Crystal; Symmetry; System; Theory; Remark; Result; experiment
ZrNb2ReS8; P3m1; +0.8% biaxial strain in the (0001) plane; HSE06+D3(BJ); -; V/N 19 Å^3/atom; -
ordered Cs0.5Rb0.5CdP; P4mm; -; r2SCAN; -; theoretical band gap Eg 0.8 eV; -
Ta4NbMo2; Cmmm; -; HSE12; doubtful: differences from other cells or methods may come from unequal k-meshes, smearings or other settings; highest Γ-point phonon frequency of the simulation cell 329.7 cm⁻¹; -
zinc silicate; I-42m; -; rigid-ion Morse (force field); -; "elastic constant C44 52.48 GPa; Poisson's ratio from the Hill-averaged bulk and shear moduli 0.382; polycrystalline longitudinal elastic wave velocity vl 5.928 km/s; transverse acoustic velocity vT in polycrystalline form 2.587 km/s; Debye characteristic temperature from elastic data 376.6 K"; Zn2SiO4 (willemite, R-3): Debye temperature 815 K (298 K, calorimetric, effective value from heat capacity at room temperature)
InGaBP3; P6_3mc; -; r2SCAN; -; min. optical phonon freq. at Γ (imag. as negative) 42.72 cm⁻¹; -
HfRuSn; F-43m; -; PET-OMat-S (machine-learned potential); -; V/N 21 Å^3/atom; -
ordered Ti2Mo0.5W0.5C2; Pm; (001) plane strained biaxially by -0.75%; r2SCAN; -; "lattice parameter a 5.221 angstrom; cell parameter along the b axis 3.015 angstrom; c-axis length 7.503 angstrom; crystal density 7.506 g/cm^3; avg. NN distance rNN 2.105 angstrom; shortest Ti–neighbor distance in the first coordination shell 2.084 angstrom"; -
ZrMoSe3Te; P3m1; at 4 GPa; optB88-vdW; -; V/N 23 Å^3/atom; -
InGa5As6; P31m; -3% uniaxial strain along [11-20]; PBEsol; without LO-TO splitting; top zone-centre optical mode 274 cm⁻¹; -
KCl2; C2/m; -; r2SCAN; -; V/N 32 Å^3/atom; -
AgAuAl2Se4; I-4; on the lattice of AgAuGa2Se4; HISS; -; theoretical direct gap Eg,dir 2.165 eV; -
ordered CdPbP0.5Sb1.5; C2; -; r2SCAN; -; theoretical band gap Eg 0.0 eV; -